Simulation summary

compound & space group & system & method & result \\
\hline
Pb2CrWO6 & Fm-3m, #225 & uniaxial ε_[110] = +1.6%, ε⊥ = 0 & DFT (r2SCAN) & net magnetic moment 0.20 μB/atom \\
AgCdHgBSe4 & I-4, #82 & +3% uniaxial strain parallel to [100] & DFT (r2SCAN) & energy relative to the unstrained cell 2.573 meV/atom; uniaxial stress, positive in tension 1.181 GPa \\